{"formula": "GaInO4Zn", "sg": "R3m", "case": "tungsten dopant on a zinc site", "xc": "DD-RSH-CAM", "remark": "spin-orbit coupling matters here, and is left out; less sure for a partly filled d or f shell; the host's gap may be too wide", "ε(3+/4+) − Ev [eV]": 3.10, "Ec − ε(3+/4+) [eV]": 1.37, "ε(2+/3+) − Ev [eV]": 3.48, "Ec − ε(2+/3+) [eV]": 0.99}
{"formula": "Ti(NMe2)4 adsorbed on Si(100)-(2×1), with one OH and one H on each dimer, and every OH on the same side of the row", "case": "adsorbed as the whole molecule, 0.85 per square nanometre", "xc": "HSE06-D3//r2SCAN+rVV10", "remark": "not checked against measurements", "E_ads (negative for stable adsorption) [eV]": -0.97}
{"formula": "gas-phase dissociative electron attachment e⁻ + Mo(EtCp)H2 → Mo(EtCp)H + H⁻", "xc": "B2GP-PLYP-D3(BJ)//ωB97X-D3(BJ)", "remark": "not checked against measurements; a ground state's spin is unsure", "thermochemical reaction threshold ΔE(0 K) [eV]": 2.16}
{"formula": "Zr at the coincidence-site-lattice interface Cu(111)/bcc Ta(110)", "case": "solute coverage 1 atom per 0.78 nm², 14:10 coincidence cell, 10.2° rotation, Ta strained 3.1% and -2.7%", "xc": "DFT-r2SCAN", "remark": "not checked against measurements; an idealized interface, with no sites tried inside the Ta; the conductor would break within itself first", "ΔE_seg (free surface) for a solute moving from a bulk Cu substitutional site onto the Cu fracture surface, negative if bound [eV]": -0.35}
{"formula": "glassy SiO2 of low density", "case": "one He atom, at the limiting aperture of a single model cell, centered 3.31 Å from the closest atom of the undeformed glass, with a nearest contact of 3.30 Å from diffusant He to network O", "xc": "rev-vdW-DF2 on r2SCAN+rVV10 geometries", "remark": "not checked against measurements; the glass is a bond-switching model; the top is approximate, as no saddle converged", "percolation barrier for permeation through the glass, measured from the free gas [eV]": -0.03, "diffusion energy barrier ΔE_diff (top of the easiest pathway through the glass, with the lowest-energy site as zero) [eV]": 0.02}
{"formula": "gas-phase reaction MoO2HI → MoO2 + HI", "xc": "transition-state theory on ωB97M(2)//PBE0-D3(BJ)", "remark": "not checked against measurements; the saddle lies below the separated products; the products need a change of spin", "log10 of the high-pressure-limit rate constant in s⁻¹ at 200 °C": -18.0, "log10 of the high-pressure-limit rate constant in s⁻¹ at 300 °C": -11.9, "log10 of the high-pressure-limit rate constant in s⁻¹ at 400 °C": -7.6}
{"formula": "AlNi", "sg": "Pm-3m", "case": "random distribution of nickel vacancies, 11.8 defects per 100 lattice sites, i.e. 24% of the Ni sublattice", "xc": "DFT-PBEsol", "N(EF) [states/(eV atom)]": 0.38}
{"formula": "C adatom on Mo(110)", "xc": "transition-state theory on r2SCAN+rVV10", "remark": "this method missed its lab check on barriers", "single-path hopping rate in the most favourable direction at 25 °C [s⁻¹]": 2.3e-06, "single-path hopping rate in the most favourable direction at 100 °C [s⁻¹]": 0.012, "single-path hopping rate in the most favourable direction at 250 °C [s⁻¹]": 220, "single-path hopping rate in the most favourable direction at 400 °C [s⁻¹]": 50000}
{"formula": "C dangling bond (three Si back bonds) near the interface of SiO2 with the polar faces of 4H-SiC", "case": "0.8 Å into the 4H-SiC from interface 2, the C face, (000-1), of 4H-SiC against SiO2, total charge 0, reaction: C-H + H2O → C-OH + H2", "xc": "DFT-r2SCAN", "remark": "one path at one site in one model; not checked against measurements", "activation barrier in the forward direction [eV]": 4.09, "barrier height for the reverse reaction [eV]": 1.81, "reaction energy [eV]": 2.29}
{"formula": "gas-phase dissociative electron attachment e⁻ + GeHMe → GeH + CH3⁻", "xc": "r2SCAN-D4//ωB97X-D3(BJ)", "remark": "not checked against measurements", "thermochemical reaction threshold ΔE(0 K) [eV]": 2.64}
{"formula": "β-N4Si3", "sg": "P63/m", "case": "zirconium dopant on a silicon site, neutral defect, directionally averaged", "xc": "HSE06 (partly with r2SCAN force constants) + T-matrix and Boltzmann transport", "remark": "the same calculation in r2SCAN missed its lab check; may not be converged in the phonon mesh; this method makes the pure crystal's conductivity far too high", "κL at 300 K with 1 × 10¹⁷ defects/cm³ [W/m-K]": 203, "κL at 300 K with 1 × 10¹⁸ defects/cm³ [W/m-K]": 194, "phonon thermal conductivity at 300 K and a defect density of 1 × 10¹⁹ cm⁻³ [W/m-K]": 147, "lattice thermal conductivity at 300 K for a defect concentration of 1 × 10²⁰ cm⁻³ [W/m-K]": 67.8}
{"formula": "loss of one H atom from adsorbed CH3CH2CH3 to the surface, forming CH3CH2CH2* and H*, on Al-terminated Al3Ti(110)", "xc": "RPBE//rev-vdW-DF2", "remark": "not checked against measurements", "reaction energy with each species adsorbed separately [eV]": 0.83}